Calculated properties

Q: What does r2SCAN+rVV10 with HSE06 band edges give for the AgInS2(110)/CuInSe2(110) heterojunction, lattice match 2?
A: The valence offset (film less substrate) is -0.612 eV and the conduction offset (film less substrate) is 0.100 eV.

Q: What does r2SCAN+rVV10 with HSE06 band edges give for the BaB2Se6(001)/GaAs(110) heterojunction?
A: The valence offset (film less substrate) is 0.0247 eV and the conduction offset (film less substrate) is 1.31 eV.

Task: estimate the r2SCAN+rVV10 with HSE06 band edges result for the ferroelectric orthorhombic ZrO2(100)/monoclinic BiVO4(010) heterojunction.
Answer: valence offset (film less substrate) -0.758 eV and conduction offset (film less substrate) 1.60 eV

Task: estimate the r2SCAN+rVV10 with HSE06 band edges result for the Ge4As2Te7(0001)/SnSb2Te4(0001) heterojunction.
Answer: valence offset (film less substrate) 0.200 eV

Task: estimate the r2SCAN+rVV10 with HSE06 band edges result for the PbS(100)/Sr2In2O5(100) heterojunction.
Answer: valence offset (film less substrate) 1.54 eV and conduction offset (film less substrate) -0.310 eV

Task: estimate the r2SCAN+rVV10 with HSE06 band edges result for Pna21 BiInO3(100) on Pnma Sb2Se3(100).
Answer: valence offset (film less substrate) -1.25 eV and conduction offset (film less substrate) 1.25 eV

Q: What does r2SCAN+rVV10 with HSE06 band edges give for the MgO(100)/Ba2PdF6(100) heterojunction, lattice match 2?
A: The valence offset (film less substrate) is 1.50 eV and the conduction offset (film less substrate) is 4.16 eV.

Task: estimate the r2SCAN+rVV10 with HSE06 band edges result for the Cs2SnCl6(110)/Cu2O(110) heterojunction.
Answer: valence offset (film less substrate) -2.04 eV and conduction offset (film less substrate) -0.0720 eV